Calculated properties

- Ti2In (space group I4/mmm): PBE+SOC density of states N(E) averaged over approximately E_F ± 0.2 eV 1.142 states/eV per atom, average band velocity magnitude at E_F 2.563 10⁵ m/s